1. AlAu (P2₁/m), 0.2 at.% excess Al, monoclinic angle β = 92°: RPBE + transition-state theory with r2SCAN vibrations (remark: the same calculation in r2SCAN missed its lab check on diffusion in compounds; a lower path may exist) E_a of the net-transport (non-tracer) diffusivity of Au along b at 300 °C 0.96 eV, log10 D_Au (cm²/s) at 100 °C, ∥ b, net transport, not tracer -16.6, log10 D_Au (cm²/s) at 300 °C, ∥ b, net transport, not tracer -12.5, log10 D_Au (cm²/s) at 400 °C, ∥ b, net transport, not tracer -11.2